Task: estimate the DFT (r2SCAN) result for L10 PdCu (remark: without LO-TO splitting).
Answer: top zone-centre optical mode 214 cm⁻¹

Q: What does SevenNet-l3i5 (machine-learned potential) give for hP12-WB2 (remark: without LO-TO splitting)?
A: The top zone-centre optical mode is 743 cm⁻¹.

Q: What does DFT (r2SCAN) give for orthorhombic BaYCuS3 (space group Cmcm) (remark: without LO-TO splitting)?
A: The top zone-centre optical mode is 318 cm⁻¹.

Task: estimate the DFT-PBEsol result for tetragonal IrNi2MgB (space group P4/mmm) (remark: without LO-TO splitting).
Answer: top zone-centre optical mode 715 cm⁻¹

Q: What does rVV10 give for trigonal InSbSSe2 (space group P3m1) (+3% shear strain between [11-20] and [1-100]) (remark: without LO-TO splitting)?
A: The top zone-centre optical mode is 211 cm⁻¹.

Q: What does r2SCAN+D3(BJ) give for GaCl2I (space group C2/m) (at 4.5 GPa) (remark: without LO-TO splitting)?
A: The top zone-centre optical mode is 430 cm⁻¹.

Q: What does DFT-PBEsol give for MoPt2Cu (space group Pmmm) (remark: without LO-TO splitting)?
A: The top zone-centre optical mode is 223 cm⁻¹.

Q: What does DFT (LDA) give for trigonal AlGeTe3 (space group P-31m) (on the lattice of AlSiTe3) (remark: without LO-TO splitting)?
A: The top zone-centre optical mode is 304 cm⁻¹.

Task: estimate the hybrid DFT (HSE06) result for rhombohedral Nb2V3Fe (space group R-3m) (+3% biaxial strain in the (0001) plane, other dimensions held) (remark: without LO-TO splitting).
Answer: top zone-centre optical mode 387 cm⁻¹

Q: What does DFT (r2SCAN) give for orthorhombic CrNbC2 (space group Pmm2) (remark: without LO-TO splitting)?
A: The top zone-centre optical mode is 605 cm⁻¹.

Task: estimate the BLYP result for B19 TiPt (remark: without LO-TO splitting).
Answer: top zone-centre optical mode 220 cm⁻¹

Q: What does vdW-DF2 give for rhombohedral MnSiO3 (space group R-3) (remark: without LO-TO splitting)?
A: The top zone-centre optical mode is 724 cm⁻¹.

Q: What does MACE-MPA-0 (machine-learned potential) give for tetragonal Sc2Hf2O5Se2 (space group I4/mmm) (remark: without LO-TO splitting)?
A: The top zone-centre optical mode is 846 cm⁻¹.

Task: estimate the DFT-PBEsol result for tetragonal CuIn3P2Se2 (space group P-4m2) (remark: without LO-TO splitting).
Answer: top zone-centre optical mode 321 cm⁻¹

Task: estimate the vdW-DF2 result for gamma′-Ni3Al (+1% uniaxial strain along [001]) (remark: without LO-TO splitting).
Answer: top zone-centre optical mode 285 cm⁻¹

Q: What does DFT (r2SCAN) give for ScRhNiZn (space group F-43m) (remark: without LO-TO splitting)?
A: The top zone-centre optical mode is 257 cm⁻¹.